compound  symmetry  theory  remark  ΔHf [eV atom⁻¹]
WMo2Re  P4/mmm  GGA-PBEsol  -  0.1
CaSe2 (calcium selenide)  C2/c, monoclinic  GGA-PBEsol  -  -1.3
SrPtGa3  I4mm  GGA-PBEsol  -  -0.7
LiGeP  R3m, rhombohedral  r2SCAN+rVV10  -  -0.4
SrGaAlTe4 (strontium gallium aluminum telluride)  P4/nbm, tetragonal  r²SCAN  -  -1.0
intermetallic Mo2Co  I4/mcm, tetragonal  GGA-PBEsol  -  0.0
MgZn2Se3 (magnesium zinc selenide)  P31m, trigonal  PET-OMAD-S+D3(BJ) (machine-learned potential)  -  -0.8
MgTi2Ir  Fm-3m  RPA@r2SCAN  -  -0.4
CdMgSSe  P63mc, hexagonal  PET-OMat-S (machine-learned potential)  -  -1.0
BaSrMg4Ag6  P6/mmm  optB86b-vdW  doubtful: it includes the strain energy of another functional's geometry  -0.2
Ge3PbC4  Pm, monoclinic  HSE  -  1.0
Zn2Cd2S3Se  Pmm2, orthorhombic  PET-MAD-S 1.6 (machine-learned potential)  -  -0.9
K2MgSnSe4 (potassium magnesium tin selenide)  I-4, tetragonal  PET-OMAD-S (machine-learned potential)  -  -0.9
intermetallic ZrTi2Pd3Zn6  Imm2, orthorhombic  SevenNet-0 (machine-learned potential)  -  -0.4
TiW2NbSi4 (titanium tungsten niobium silicide)  Pmm2, orthorhombic  PET-OMat-S (machine-learned potential)  -  -0.2
CuGeSb  P213, cubic  HSE  -  0.2